With HSE, we obtain for half-Heusler VCoSn (F-43m) (remark: without LO-TO splitting) a highest optical phonon frequency at Γ of 274 cm^-1. With PET-OMat-S (machine-learned potential), we obtain for ZrPtNiGa (P-6m2) (remark: without LO-TO splitting) a highest optical phonon frequency at Γ of 220 cm^-1. Calculations on tetragonal Cd3ZnS4 (I-42m) with GGA-PBEsol (remark: without LO-TO splitting) yield a highest optical phonon frequency at Γ of 302 cm^-1. With GGA-PBEsol, we obtain for tetragonal CaPdGa2Pb (I4mm) (remark: without LO-TO splitting) a highest optical phonon frequency at Γ of 191 cm^-1. With r²SCAN, we obtain for tetragonal CuZn2GaTe4 (I-42m) (biaxially strained by -0.8% in the (100) plane) (remark: without LO-TO splitting) a highest optical phonon frequency at Γ of 202 cm^-1. With GGA-PBEsol, we obtain for rhombohedral AlB4P3As2 (R3m) (remark: without LO-TO splitting) a highest optical phonon frequency at Γ of 760 cm^-1. With r²SCAN, we obtain for L10 VIr ([110], [001] shear strain component = +3.6%) (remark: without LO-TO splitting) a highest optical phonon frequency at Γ of 251 cm^-1. With r²SCAN, we obtain for hexagonal NaYO2 (sodium yttrium oxide) (P6_3/mmc) (remark: without LO-TO splitting) a highest optical phonon frequency at Γ of 534 cm^-1. Calculations on TiNbMoCu (F-43m) (-1% biaxial strain in the (001) plane) with HSE (remark: without LO-TO splitting) yield a highest optical phonon frequency at Γ of 242 cm^-1. With HSE, we obtain for Ca3Y (Pm-3m) (remark: without LO-TO splitting) a highest optical phonon frequency at Γ of 177 cm^-1. Calculations on monoclinic Hf2Se3Te (Cm) (under 4 GPa) with rVV10 (remark: without LO-TO splitting) yield a highest optical phonon frequency at Γ of 211 cm^-1. Calculations on tetragonal CaAg2Ge2 (I4/mmm) (ε_[110] = -2%, uniaxial) with GGA-PBEsol (remark: without LO-TO splitting) yield a highest optical phonon frequency at Γ of 261 cm^-1. Calculations on titanite-type CaGe2O5 (C2/c) with r²SCAN+D3(BJ)-ATM (remark: without LO-TO splitting) yield a highest optical phonon frequency at Γ of 883 cm^-1. Calculations on tetragonal In2CS (P-4m2) with r²SCAN (remark: without LO-TO splitting) yield a highest optical phonon frequency at Γ of 567 cm^-1. With vdW-DF2, we obtain for rhombohedral FrKCl2 (R-3m) (remark: without LO-TO splitting) a highest optical phonon frequency at Γ of 146 cm^-1. With GGA-PBEsol, we obtain for rhombohedral CdAlSbSe (R3m) (biaxially strained by -2% in the (0001) plane) (remark: without LO-TO splitting) a highest optical phonon frequency at Γ of 344 cm^-1.